Computed values

Within HSE, Ag₂MgSiTe₄ (I4̄) (temperature: 300) is found to have a largest eigenvalue of the HSE06 κ_l tensor at room temperature of 1.19 W/mK, an isotopically pure mean κ_L at room temperature (HSE06, BTE) of 1.14 W/mK, a relative contribution of four-phonon processes to the scattering of heat-carrying modes at room temperature, from the Boltzmann transport equation with HSE06 of 20.7 %, a cutoff MFP giving half of the total lattice thermal conductivity at room temperature by the BTE with the HSE06 hybrid functional of 70.4 nm, a lattice thermal conductivity along the a axis at room temperature from the Boltzmann transport equation with HSE06 of 1.09 W/mK and a lattice thermal conductivity along the b axis at room temperature from the Boltzmann transport equation with HSE06 of 1.09 W/mK.
BiAl(BO₃)₂ (C2) was studied in HSE, where its largest eigenvalue of the HSE06 κ_l tensor at room temperature equals 3.93 W/mK.
Within HSE, Al₂Si₂O₇ (C2/c) is found to have a largest eigenvalue of the HSE06 κ_l tensor at room temperature of 23.59 W/mK.
Within HSE, dolomite-type SrSn(BO3)2 (R-3) is found to have a largest eigenvalue of the HSE06 κ_l tensor at room temperature of 8.93 W/mK.
Within HSE, Ca4SbAsO (I4mm) is found to have a largest eigenvalue of the HSE06 κ_l tensor at room temperature of 3.95 W/mK.
double perovskite Ca₂ScSbO₆ was studied in HSE, where its largest eigenvalue of the HSE06 κ_l tensor at room temperature equals 7.09 W/mK.